In2O3 in the amorphous phase, In atom (bonded to 6 O; 3.94 Å from the defect) at an O vacancy (charge 0; the missing O was bonded to 3 In; nearest metals In at 1.8 Å, In at 2.0 Å, In at 2.6 Å, In at 3.5 Å and In at 3.8 Å) by r2SCAN meta-GGA (remark: not checked against measurements; a learned potential made the glass; the structure isn't a minimum in HSE06; with the core hole its sign may differ) => initial-state ΔBE(In 1s) vs. the In mean in the defect-free film -0.49 eV, initial-state contribution to the In 1s binding energy shift, referenced to the same atom with no defect present 0.14 eV
amorphous In-Zn oxide (In:Zn = 2:1), In atom (bonded to 6 O; 3.94 Å from the defect) at an O vacancy (charge +2; the missing O was bonded to 2 In and 1 Zn; nearest metals Zn at 1.5 Å, In at 2.1 Å, Zn at 2.7 Å, In at 2.9 Å and Zn at 3.1 Å) by r2SCAN meta-GGA (remark: not checked against measurements; a learned potential made the glass; without the cell's charged background, about 0.2 eV higher per unit of positive charge; with the core hole its sign may differ) => initial-state ΔBE(In 1s) vs. the In mean in the defect-free film -0.17 eV, initial-state contribution to the In 1s binding energy shift, referenced to the same atom with no defect present 0.00 eV
amorphous indium-gallium oxide (1:1 In:Ga), In atom (bonded to 5 O; 3.27 Å from the defect) at interstitial H (charge -1; as H on metal; nearest metals Ga at 1.5 Å, In at 2.3 Å, Ga at 3.2 Å, In at 3.3 Å and Ga at 3.3 Å) by r2SCAN meta-GGA (remark: not checked against measurements; a learned potential made the glass; usually not the lowest form at this charge; without the cell's charged background, about 0.2 eV higher per unit of positive charge; with the core hole its sign may differ) => initial-state ΔBE(In 1s) vs. the In mean in the defect-free film 0.35 eV, initial-state contribution to the In 1s binding energy shift, referenced to the same atom with no defect present 0.30 eV
amorphous In-Ga oxide (In:Ga = 2:1), In atom (bonded to 5 O and 1 H; to 5 O without the defect; 1.98 Å from the defect) at interstitial H (charge -1; as H on metal; nearest metals In at 1.8 Å, In at 2.0 Å, In at 3.0 Å, In at 3.4 Å and Ga at 3.5 Å) by r2SCAN meta-GGA (remark: not checked against measurements; a learned potential made the glass; usually not the lowest form at this charge; includes a lasting rearrangement of the glass; without the cell's charged background, about 0.2 eV higher per unit of positive charge; with the core hole its sign may differ) => initial-state ΔBE(In 1s) vs. the In mean in the defect-free film 0.11 eV, initial-state contribution to the In 1s binding energy shift, referenced to the same atom with no defect present 0.24 eV
amorphous In-Zn oxide (In:Zn = 5:1), In atom (bonded to 6 O; 2.61 Å from the defect) at interstitial H (charge -1; as a hydroxyl; nearest metals In at 2.5 Å, In at 2.6 Å, In at 2.6 Å, In at 2.8 Å and In at 2.9 Å) by r2SCAN meta-GGA (remark: not checked against measurements; a learned potential made the glass; it may ionize in a larger cell; metals trap two of the electrons, and in HSE06 such forms are almost never as stable as charge +1; without the cell's charged background, about 0.2 eV higher per unit of positive charge; with the core hole its sign may differ) => initial-state ΔBE(In 1s) vs. the In mean in the defect-free film -0.49 eV, initial-state contribution to the In 1s binding energy shift, referenced to the same atom with no defect present 0.15 eV
amorphous mixed oxide of indium, gallium and zinc in the atomic proportions 2:1:1, In atom (bonded to 6 O; 2.96 Å from the defect) at an O vacancy holding one H (charge -1; as H on metal; the missing O was bonded to 1 In, 1 Ga and 1 Zn; nearest metals Zn at 1.5 Å, Ga at 1.8 Å, In at 2.0 Å, Ga at 2.7 Å and Zn at 3.5 Å) by r2SCAN meta-GGA (remark: not checked against measurements; a learned potential made the glass; the structure isn't a minimum in HSE06; it may ionize in a larger cell; metals trap two of the electrons, and in HSE06 such forms are almost never as stable as charge +1; without the cell's charged background, about 0.2 eV higher per unit of positive charge; with the core hole its sign may differ) => initial-state ΔBE(In 1s) vs. the In mean in the defect-free film -0.70 eV, initial-state contribution to the In 1s binding energy shift, referenced to the same atom with no defect present -0.10 eV
amorphous indium-gallium oxide (3:1 In:Ga), In atom (bonded to 5 O; 3.86 Å from the defect) at an O vacancy (charge 0; the missing O was bonded to 2 In and 2 Ga; nearest metals Ga at 1.5 Å, Ga at 1.7 Å, In at 2.5 Å, In at 2.7 Å and In at 3.6 Å) by r2SCAN meta-GGA (remark: not checked against measurements; a learned potential made the glass; with the core hole its sign may differ) => initial-state ΔBE(In 1s) vs. the In mean in the defect-free film 0.14 eV, initial-state contribution to the In 1s binding energy shift, referenced to the same atom with no defect present -0.12 eV
amorphous mixed oxide of indium, gallium and zinc in the atomic proportions 3:1:1, In atom (bonded to 5 O; 2.97 Å from the defect) at interstitial H (charge -1; as H on metal; nearest metals Zn at 1.6 Å, In at 1.9 Å, In at 3.0 Å, In at 3.4 Å and In at 3.5 Å) by r2SCAN meta-GGA (remark: not checked against measurements; a learned potential made the glass; usually not the lowest form at this charge; without the cell's charged background, about 0.2 eV higher per unit of positive charge; with the core hole its sign may differ) => initial-state ΔBE(In 1s) vs. the In mean in the defect-free film -0.01 eV, initial-state contribution to the In 1s binding energy shift, referenced to the same atom with no defect present 0.07 eV